r2SCAN+rVV10 gives the band of the torsion of CH3 bonded to N (mixed with the rock of CH3 bonded to N; the higher in wavenumber of 2 such; 2 modes per cell) at the reacting site after the step N-H* + HfCp(NMe2)3 → N-Hf(C5H5)(NMe2)2* + HNMe2 on β-Si3N4(0001) with 6.0 NH2 and 6.0 NH per nm² (1.5 nm² cell) (remark: such values missed their lab check in r2SCAN+rVV10; the product may have lower forms; less sure, as it couples to atoms that were held) a harmonic wavenumber of the band's lowest mode of 353 cm-1, a harmonic wavenumber of the band's highest mode of 365 cm-1, a harmonic wavenumber (as seen by a field normal to the surface) of 355 cm-1 and a harmonic wavenumber (as seen by a field parallel to the surface) of 364 cm-1.

HSE06 predicts that oxygen vacancy with 2 incorporated hydrogen atoms near the interface of amorphous Al<sub>2</sub>O<sub>3</sub> on amorphous InGaZn<sub>4</sub>O<sub>7</sub> (6.4 Å from interface 1 on the amorphous InGaZn<sub>4</sub>O<sub>7</sub> side) (remark: one site in one model) has a net spin moment (charge state 0) of 0.00 μB.

r2SCAN predicts that Ti<sub>i</sub> in m-HfO<sub>2</sub> (remark: the spin is unsure; a lower state may be missing) has a unpaired electrons (charge +4) of 0.0, a unpaired electrons (charge +3) of 1, a unpaired electrons (charge +1) of 1, a unpaired electrons (charge -1) of 1, a unpaired electrons (charge -2) of 0.0 and a local moment on the Ti atom (charge +3, in its PAW sphere) of 0.71 μB.

rev-vdW-DF2 predicts that CH<sub>3</sub>C(O)NCH* dissociation into CH<sub>3</sub>C(O)N* and CH* on Ni(111) has a C-N distance in the transition state (breaking bond) of 1.76 Å, a magnitude of the transition state's imaginary frequency (rigid slab) of 525 cm-1, a net Bader charge on the adsorbate in the transition state of -1.00 e and a zero-point correction to the forward barrier of -0.09 eV.